First-principles data

hydroxylated monoclinic HfO2(-111), with 2.3 terminal OH and 2.3 bridging OH per nm², then modified (OH replaced by F: 4.6 per nm²), recoil ejection of Hf from the surface, kick along the outward normal to the Hf atom, which has 5 Hf-O and 2 Hf-F bonds to the surface and lies 1.19 Å below the highest atom, 1.31 nm² cell at 0 K, one trajectory after a recoil of 22.85 eV, the departing fragment being the kicked atoms with any ligands that hung on them, less any that have broken away | r²SCAN molecular dynamics | retarding force on the leaving fragment at 134.2 fs 2.11 eV/Å | retarding force on the leaving fragment at 172.46 fs -2.99 eV/Å | retarding force on the leaving fragment at 203.73 fs 1.52 eV/Å | retarding force on the leaving fragment at 240.24 fs 8.46 eV/Å
Ru(0001) fully covered with fcc-site H, C atom (in a molecule with no bond to the surface; bonded to H and 2 C; one of 5 alike) of intact adsorbed PhSH, adsorbed at a surface density of 0.99 × 10¹⁴ per cm² | RPBE ΔSCF on r²SCAN+rVV10 geometries (remark: not checked against measurements; a charge-transfer final state, so the main line may lie higher) | core-level C 1s binding-energy shift (relative to C bonded to H and 2 C in gaseous PhSH, a mean over 5 such atoms, after adding the adsorbate-free surface's work function) -1.10 eV
(V_O + F) near the interface of amorphous SiO$_2$ with overlying monoclinic HfO$_2$(001), z = 0.2 Å into m-HfO$_2$, with z = 0 at interface 1 | DFT-HSE06 (remark: one site in one model; a metastable level; the defect moves or rebonds away from this site; includes a wider rearrangement of the stack; its depth differs with its charge; this method missed its lab check) | Fermi level above the monoclinic HfO$_2$ VBM at which charge states +1 and 0 have equal formation energy 4.41 eV | Fermi level above the monoclinic HfO$_2$ VBM at which charge states 0 and -1 have equal formation energy 4.39 eV
outward migration of nitrogen at Nb(110), 1.6 × 10¹⁴ N atoms/cm², migration from the most favorable site 2.15–4.3 Å deep to the most favorable one no deeper than 2.15 Å | r²SCAN+rVV10 on rescaled rev-vdW-DF2 geometries (remark: the same calculation in rev-vdW-DF2 missed its lab check) | ZPE-uncorrected overall barrier 1.98 eV